Relaxed structures from a DFT study of interstitial O at the perfect basal screw dislocation in GaN (P63mc)

They can include metastable forms and reference structures, such as a clean host or a free molecule. Learned potentials proposed many of the starting structures, and made any amorphous part.

The defect in the dipole's cell (Ga288N288O), relaxed in r2SCAN:
577
Lattice="16.6421 -15.5336 1.5917 16.5744 15.5336 -1.592 0 0 12.7345" pbc="T T T"
N 23.271 7.479 -0.731
Ga 10.365 8.078 -0.617
N 12.207 7.448 -0.469
Ga 21.427 8.101 -0.535
N 21.434 10.051 -0.506
Ga 12.207 10.669 -0.48
N 21.444 4.898 -0.423
Ga 12.219 5.499 -0.412
N 17.738 7.46 -0.413
Ga 15.897 8.092 -0.399
N 15.899 10.042 -0.401
Ga 17.737 10.68 -0.401
Ga 21.471 2.939 -0.285
N 15.906 4.866 -0.311
Ga 17.742 5.509 -0.326
N 17.732 12.631 -0.327
Ga 15.892 13.266 -0.299
N 12.202 2.263 -0.178
N 17.724 2.275 -0.128
Ga 15.893 2.916 -0.138
N 15.93 -0.316 0.148
Ga 17.76 0.329 0.134
Ga 12.24 0.319 0.185
N 3.859 2.273 0.206
N 26.118 2.257 0.236
Ga 29.745 2.912 0.17
N 17.769 -2.902 0.342
Ga 15.932 -2.266 0.308
N 21.476 -0.3 0.258
N 12.248 -2.911 0.389
N 10.428 -0.321 0.377
Ga 10.413 -2.264 0.527
Ga 21.475 -2.26 0.459
Ga 23.285 0.388 0.49
Ga 24.403 3.052 0.518
N 10.409 -5.481 0.635
Ga 7.609 2.901 0.564
N 7.612 4.85 0.617
Ga 26.096 5.541 0.572
Ga 23.309 -4.857 0.685
N 23.302 -2.907 0.689
Ga 6.701 -4.845 0.922
N 24.258 4.917 0.87
Ga 24.206 8.088 0.851
N 27.013 -5.506 0.954
N 6.69 -2.891 0.955
Ga 9.443 5.486 0.972
N 9.431 7.437 0.962
Ga 27.012 -2.27 1.081
N 20.502 7.457 1.075
Ga 13.134 8.086 1.13
N 13.136 10.035 1.117
Ga 20.504 10.679 1.104
N 28.849 -2.916 1.209
Ga 4.853 -2.271 1.168
N 27.019 -0.32 1.228
N 9.391 2.248 1.248
N 13.147 4.859 1.203
Ga 20.506 5.504 1.171
N 14.974 7.453 1.193
Ga 18.663 8.093 1.171
N 18.664 10.044 1.181
Ga 14.973 10.675 1.193
Ga 6.643 0.349 1.313
N 18.668 4.87 1.271
Ga 14.981 5.503 1.266
N 14.971 12.625 1.277
Ga 18.657 13.267 1.273
N 4.836 -0.32 1.386
Ga 28.836 0.317 1.41
N 20.486 2.273 1.388
Ga 13.134 2.912 1.403
Ga 18.655 2.916 1.434
N 32.532 -0.318 1.451
Ga 1.145 0.327 1.476
N 14.965 2.27 1.466
N 15.003 -13.263 1.711
Ga 18.679 -12.614 1.746
Ga 15 0.323 1.721
O 23.311 2.048 1.7
N 13.175 -0.321 1.792
N 18.686 -0.318 1.755
Ga 20.516 0.328 1.792
N 28.812 2.265 1.753
Ga 4.793 2.924 1.839
N 18.697 -10.664 1.908
Ga 15.018 -10.03 1.907
N 15.009 -2.907 1.915
Ga 18.693 -2.27 1.928
Ga 26.982 2.907 1.902
N 13.182 -10.672 1.959
Ga 20.534 -10.025 2.001
N 15.011 -8.08 1.986
Ga 13.173 -7.442 2.046
Ga 18.694 -7.443 2.012
N 18.694 -5.495 2.009
Ga 15.012 -4.856 1.994
N 20.525 -2.921 2.033
Ga 13.172 -2.268 1.956
Ga 9.444 0.32 1.96
N 6.588 2.24 2.026
N 20.533 -8.077 2.104
N 13.173 -5.494 2.067
Ga 20.536 -4.868 2.087
N 26.997 4.854 2.132
N 9.481 -8.057 2.201
Ga 9.474 -4.851 2.243
N 9.463 -2.902 2.159
N 24.285 -0.383 2.196
Ga 6.663 5.485 2.2
Ga 24.236 -7.457 2.317
N 24.242 -5.503 2.299
Ga 24.251 -2.303 2.305
N 7.636 -5.491 2.491
Ga 26.085 -4.875 2.538
Ga 7.64 -2.255 2.537
Ga 23.281 5.451 2.519
N 23.273 7.417 2.458
N 26.082 -2.931 2.635
N 10.388 4.848 2.603
Ga 10.366 8.073 2.569
Ga 21.437 8.083 2.648
N 12.208 7.446 2.715
N 21.439 10.038 2.677
Ga 12.209 10.666 2.704
N 3.92 -2.902 2.76
Ga 29.774 -2.274 2.826
N 7.686 -0.312 2.753
Ga 26.026 0.301 2.835
Ga 10.377 2.906 2.838
N 21.436 4.846 2.766
Ga 12.22 5.497 2.771
N 17.737 7.456 2.769
Ga 15.897 8.091 2.784
N 15.899 10.041 2.782
Ga 17.738 10.679 2.782
N 15.903 4.864 2.871
Ga 17.739 5.506 2.855
N 17.733 12.629 2.856
Ga 15.894 13.265 2.884
N 2.075 -0.317 3.042
N 29.776 -0.324 2.985
Ga 3.9 0.338 3.027
N 12.202 2.262 3.005
Ga 15.888 2.914 3.042
Ga 21.272 2.911 3.018
Ga 31.603 0.32 3.06
N 22.993 2.04 3.112
N 17.719 2.273 3.054
N 17.757 -13.261 3.315
Ga 15.926 -12.62 3.318
N 15.924 -0.319 3.332
Ga 17.754 0.325 3.318
Ga 12.24 0.318 3.368
N 3.859 2.273 3.39
Ga 29.745 2.91 3.352
N 15.938 -10.67 3.486
Ga 17.774 -10.028 3.506
N 17.767 -2.908 3.527
Ga 15.93 -2.268 3.493
N 21.401 -0.39 3.455
N 25.979 2.247 3.477
N 21.463 -10.66 3.595
Ga 12.26 -10.033 3.577
N 12.244 -8.082 3.643
N 17.771 -8.079 3.596
Ga 15.932 -7.443 3.58
N 15.933 -5.493 3.588
Ga 17.772 -4.857 3.593
N 12.246 -2.914 3.572
Ga 21.434 -2.321 3.645
N 10.428 -0.322 3.56
Ga 21.463 -7.45 3.713
N 21.463 -5.499 3.702
Ga 12.247 -4.859 3.664
Ga 10.413 -2.266 3.711
Ga 23.237 0.16 3.693
Ga 7.609 2.901 3.748
Ga 10.407 -7.438 3.79
N 10.407 -5.49 3.823
N 7.613 4.85 3.802
Ga 26.054 5.49 3.766
N 23.301 -8.096 3.888
Ga 23.305 -4.872 3.875
N 23.287 -2.924 3.882
Ga 24.201 8.079 4.029
N 27.015 -5.512 4.142
Ga 6.701 -4.847 4.104
N 6.69 -2.893 4.139
N 24.224 4.829 4.107
N 9.432 7.436 4.147
Ga 24.244 2.887 4.247
Ga 9.444 5.485 4.156
Ga 27.015 -2.278 4.263
N 20.501 7.456 4.255
Ga 13.134 8.085 4.313
N 13.137 10.034 4.301
Ga 20.505 10.676 4.285
N 28.851 -2.919 4.393
Ga 4.853 -2.271 4.351
N 27.025 -0.328 4.412
N 9.392 2.248 4.431
N 13.146 4.858 4.387
Ga 14.98 5.503 4.45
Ga 20.498 5.51 4.36
N 14.974 7.453 4.376
Ga 18.66 8.093 4.352
N 18.664 10.043 4.364
Ga 14.974 10.675 4.376
Ga 6.644 0.35 4.497
N 18.659 4.871 4.456
N 14.973 12.624 4.461
Ga 18.658 13.266 4.455
N 4.837 -0.321 4.569
N 32.534 -0.319 4.633
Ga 28.84 0.312 4.59
N 20.392 2.254 4.633
Ga 13.132 2.912 4.587
Ga 18.596 2.92 4.649
Ga 1.147 0.327 4.659
N 14.963 2.271 4.651
N 15.002 -13.265 4.894
Ga 18.68 -12.614 4.93
N 18.661 -0.327 4.948
Ga 14.998 0.322 4.906
N 28.81 2.261 4.93
N 13.173 -0.321 4.976
Ga 20.483 0.316 4.982
Ga 4.794 2.924 5.022
N 13.182 -10.675 5.145
N 18.698 -10.664 5.092
Ga 15.017 -10.031 5.091
N 15.008 -2.909 5.099
Ga 13.171 -2.269 5.139
Ga 18.682 -2.275 5.119
Ga 9.445 0.32 5.143
Ga 26.988 2.906 5.076
Ga 20.534 -10.024 5.186
N 15.01 -8.081 5.171
Ga 13.171 -7.445 5.23
Ga 18.693 -7.443 5.197
N 18.692 -5.495 5.196
Ga 15.011 -4.858 5.178
N 20.516 -2.922 5.246
N 6.589 2.24 5.21
N 20.533 -8.077 5.291
N 13.172 -5.497 5.25
Ga 20.533 -4.869 5.284
N 9.462 -2.903 5.343
N 24.282 -0.366 5.342
N 26.997 4.852 5.318
N 9.466 -8.091 5.387
Ga 9.471 -4.853 5.426
Ga 6.663 5.485 5.384
Ga 24.236 -7.458 5.504
N 24.243 -5.505 5.488
Ga 24.247 -2.304 5.491
N 23.269 7.442 5.643
N 7.634 -5.498 5.67
Ga 26.084 -4.874 5.722
Ga 7.64 -2.255 5.72
Ga 23.266 5.488 5.714
N 26.078 -2.926 5.818
N 10.388 4.848 5.788
Ga 10.366 8.077 5.754
Ga 21.431 8.091 5.832
N 3.921 -2.905 5.941
N 7.686 -0.312 5.936
N 23.182 2.221 5.918
N 21.429 4.869 5.945
N 12.207 7.448 5.899
N 21.436 10.043 5.86
Ga 12.209 10.666 5.888
Ga 29.776 -2.274 6.009
Ga 26.054 0.31 6.013
Ga 10.376 2.906 6.022
Ga 12.219 5.498 5.956
Ga 17.734 5.512 6.042
N 17.736 7.46 5.953
Ga 15.895 8.092 5.968
N 15.899 10.042 5.966
Ga 17.738 10.679 5.965
N 17.733 12.63 6.039
Ga 21.39 2.913 6.137
N 15.899 4.866 6.057
Ga 15.894 13.265 6.067
N 2.077 -0.318 6.224
N 29.781 -0.324 6.166
Ga 3.901 0.338 6.21
Ga 31.607 0.321 6.241
N 12.202 2.263 6.19
Ga 15.871 2.917 6.237
N 17.691 2.272 6.258
N 17.758 -13.261 6.498
Ga 15.928 -12.619 6.5
N 15.917 -0.32 6.52
Ga 17.743 0.326 6.51
Ga 29.748 2.913 6.53
N 21.444 -0.324 6.624
Ga 12.239 0.319 6.552
N 3.861 2.272 6.573
N 15.94 -10.67 6.669
Ga 17.775 -10.026 6.689
N 17.763 -2.906 6.719
Ga 15.925 -2.268 6.679
N 10.428 -0.322 6.744
N 25.999 2.252 6.659
N 21.464 -10.659 6.779
Ga 12.255 -10.031 6.758
N 12.241 -8.081 6.826
N 17.771 -8.077 6.782
Ga 15.933 -7.442 6.763
N 15.932 -5.493 6.773
Ga 12.245 -4.861 6.847
Ga 17.771 -4.855 6.78
N 12.246 -2.914 6.756
Ga 21.46 -2.276 6.829
Ga 23.251 0.349 6.773
Ga 21.465 -7.447 6.9
N 21.468 -5.497 6.891
Ga 10.413 -2.265 6.893
Ga 7.609 2.902 6.933
Ga 26.057 5.504 6.949
Ga 10.401 -7.445 6.966
N 10.405 -5.494 7.003
N 7.613 4.85 6.986
N 23.302 -8.096 7.073
Ga 23.308 -4.861 7.061
N 23.294 -2.909 7.066
Ga 24.204 8.096 7.211
N 27.014 -5.507 7.327
Ga 6.7 -4.847 7.285
N 6.689 -2.893 7.32
Ga 24.211 2.921 7.34
N 24.227 4.869 7.288
Ga 9.443 5.487 7.34
N 9.431 7.439 7.331
Ga 27.019 -2.275 7.446
N 20.499 7.463 7.439
Ga 4.853 -2.271 7.533
Ga 20.496 5.513 7.539
Ga 13.133 8.087 7.498
Ga 18.659 8.097 7.537
N 13.137 10.035 7.485
N 18.663 10.047 7.548
Ga 20.503 10.682 7.468
N 28.853 -2.919 7.576
N 27.034 -0.326 7.589
N 9.391 2.248 7.616
N 13.145 4.86 7.572
N 18.66 4.874 7.637
Ga 14.979 5.505 7.636
N 14.974 7.455 7.561
Ga 14.974 10.676 7.56
N 14.973 12.625 7.644
Ga 18.656 13.268 7.639
Ga 6.643 0.35 7.68
N 4.837 -0.32 7.753
N 32.536 -0.319 7.815
Ga 1.148 0.327 7.841
Ga 28.849 0.316 7.771
N 14.956 2.271 7.843
N 20.448 2.274 7.764
Ga 13.128 2.913 7.775
Ga 18.632 2.922 7.814
N 15.004 -13.264 8.074
Ga 18.682 -12.613 8.112
N 18.684 -0.315 8.126
Ga 14.995 0.324 8.094
N 28.821 2.265 8.109
N 13.171 -0.321 8.161
Ga 20.508 0.343 8.162
Ga 4.794 2.925 8.206
Ga 26.999 2.918 8.243
N 13.184 -10.672 8.324
N 18.699 -10.663 8.275
Ga 15.019 -10.029 8.272
N 15.007 -2.907 8.286
Ga 13.17 -2.269 8.323
Ga 18.693 -2.265 8.301
Ga 9.444 0.32 8.327
Ga 20.535 -10.022 8.369
N 15.01 -8.079 8.354
Ga 13.171 -7.442 8.411
Ga 18.697 -7.437 8.381
N 13.172 -5.494 8.433
N 18.7 -5.487 8.379
Ga 15.01 -4.856 8.362
N 20.531 -2.897 8.423
N 6.588 2.24 8.393
N 20.534 -8.074 8.475
Ga 20.54 -4.851 8.466
N 9.464 -2.9 8.525
N 24.286 -0.31 8.497
N 27.006 4.864 8.494
N 9.468 -8.079 8.571
Ga 9.474 -4.848 8.607
Ga 6.663 5.487 8.567
Ga 24.236 -7.452 8.688
N 24.243 -5.498 8.671
Ga 24.248 -2.254 8.664
N 23.267 7.471 8.823
N 7.636 -5.485 8.853
Ga 26.081 -4.861 8.905
Ga 7.64 -2.254 8.902
Ga 23.268 5.524 8.882
Ga 10.365 8.081 8.936
N 26.074 -2.912 8.998
N 23.191 2.245 8.984
N 10.388 4.849 8.972
Ga 21.427 8.101 9.015
N 21.434 10.052 9.044
N 3.92 -2.901 9.124
N 7.686 -0.312 9.119
N 21.434 4.889 9.126
Ga 12.218 5.5 9.14
N 12.206 7.45 9.083
N 17.736 7.461 9.137
Ga 12.208 10.669 9.072
Ga 17.737 10.681 9.149
Ga 29.777 -2.273 9.192
Ga 26.057 0.327 9.182
Ga 10.375 2.907 9.207
N 15.903 4.867 9.24
Ga 17.738 5.511 9.225
Ga 15.896 8.093 9.152
N 15.898 10.043 9.15
N 17.732 12.632 9.224
N 29.785 -0.323 9.347
Ga 21.408 2.933 9.293
Ga 15.893 13.266 9.252
N 2.075 -0.316 9.409
Ga 3.9 0.339 9.394
Ga 31.61 0.321 9.424
N 12.2 2.264 9.376
N 17.716 2.277 9.43
Ga 15.888 2.917 9.416
N 17.761 -13.261 9.68
Ga 15.933 -12.618 9.68
N 15.929 -0.316 9.702
Ga 12.238 0.32 9.737
Ga 17.759 0.332 9.691
Ga 29.763 2.917 9.706
N 21.463 -0.3 9.806
N 3.859 2.273 9.756
N 26.025 2.27 9.822
N 15.942 -10.668 9.85
Ga 12.262 -10.025 9.938
Ga 17.777 -10.024 9.872
Ga 15.935 -7.439 9.946
N 12.246 -2.912 9.94
N 17.77 -2.9 9.899
Ga 15.931 -2.265 9.861
N 10.428 -0.32 9.928
N 21.464 -10.659 9.962
N 12.245 -8.075 10.008
N 17.773 -8.074 9.964
N 15.936 -5.49 9.955
Ga 12.247 -4.857 10.03
Ga 17.775 -4.85 9.962
Ga 21.472 -2.255 10.012
Ga 23.266 0.396 9.961
Ga 10.407 -7.433 10.146
Ga 21.467 -7.44 10.082
N 21.473 -5.486 10.071
Ga 10.413 -2.263 10.077
Ga 7.608 2.902 10.116
Ga 26.071 5.527 10.121
N 10.407 -5.485 10.185
Ga 23.313 -4.842 10.242
N 23.306 -2.885 10.245
N 7.613 4.85 10.168
N 23.301 -8.094 10.255
Ga 24.233 2.972 10.38
N 24.242 4.915 10.439
Ga 24.209 8.108 10.393
N 27.012 -5.501 10.508
Ga 6.7 -4.841 10.469
N 6.689 -2.888 10.504
Ga 9.443 5.487 10.523
N 9.431 7.439 10.513
Ga 27.017 -2.269 10.626
N 20.499 7.468 10.623
Ga 4.852 -2.269 10.717
Ga 20.499 5.518 10.722
N 14.974 7.455 10.745
Ga 13.134 8.087 10.681
Ga 18.659 8.097 10.721
N 13.136 10.036 10.668
N 18.662 10.048 10.732
Ga 14.973 10.676 10.744
Ga 20.502 10.684 10.653
N 28.852 -2.916 10.759
N 27.036 -0.32 10.763
N 9.39 2.248 10.8
N 13.147 4.86 10.755
N 18.665 4.876 10.821
Ga 14.981 5.504 10.819
N 14.971 12.626 10.828
Ga 18.656 13.268 10.823
N 4.836 -0.319 10.936
Ga 6.643 0.35 10.864
N 20.467 2.285 10.937
N 32.532 -0.317 11.002
Ga 1.146 0.328 11.027
Ga 28.853 0.317 10.951
N 14.965 2.272 11.022
Ga 13.134 2.913 10.956
Ga 18.65 2.924 10.993
N 15.015 -13.263 11.255
Ga 18.679 -12.613 11.296
N 13.175 -0.319 11.343
N 18.697 -0.311 11.308
Ga 15 0.324 11.274
Ga 20.525 0.354 11.347
N 28.848 2.264 11.282
Ga 4.793 2.924 11.389
Ga 27.04 2.924 11.392
N 13.189 -10.669 11.504
N 18.698 -10.663 11.458
Ga 15.023 -10.027 11.455
N 15.013 -8.077 11.536
Ga 15.012 -4.854 11.545
N 15.009 -2.906 11.466
Ga 13.172 -2.267 11.506
Ga 18.699 -2.261 11.482
Ga 9.444 0.32 11.511
Ga 20.535 -10.022 11.551
Ga 13.175 -7.439 11.594
Ga 18.697 -7.436 11.563
N 13.174 -5.492 11.616
N 18.702 -5.486 11.561
Ga 20.543 -4.847 11.646
N 20.538 -2.893 11.6
N 6.587 2.24 11.577
N 20.534 -8.075 11.655
N 9.464 -2.896 11.708
N 24.287 -0.292 11.723
N 27.011 4.87 11.668
Ga 6.663 5.486 11.75
N 9.475 -8.06 11.752
N 24.244 -5.498 11.849
Ga 9.475 -4.844 11.79
Ga 24.236 -7.451 11.868
Ga 24.248 -2.24 11.857
N 7.637 -5.476 12.037
N 23.244 2.315 11.961
Ga 23.271 5.538 12.044
Ga 26.08 -4.857 12.088
Ga 7.639 -2.254 12.088
N 26.075 -2.907 12.182
N 10.388 4.849 12.154
N 3.92 -2.899 12.309
N 7.685 -0.311 12.304
Ga 29.773 -2.271 12.377
Ga 26.069 0.315 12.361
Ga 10.376 2.906 12.389
N 29.775 -0.321 12.537
N 2.075 -0.316 12.593
Ga 3.899 0.338 12.578
Ga 31.603 0.322 12.611
N 17.758 -13.26 12.866
Ga 15.927 -12.619 12.868
N 15.939 -10.669 13.036
N 21.463 -10.659 13.145
Ga 12.269 -10.022 13.12
Ga 17.775 -10.026 13.055
N 17.772 -8.077 13.145
Ga 15.934 -7.44 13.13
N 15.934 -5.491 13.138
Ga 17.774 -4.852 13.143
N 12.249 -8.073 13.192
N 21.471 -5.498 13.249
Ga 12.25 -4.856 13.214
Ga 10.412 -7.426 13.329
Ga 21.466 -7.448 13.262
N 23.302 -8.096 13.437
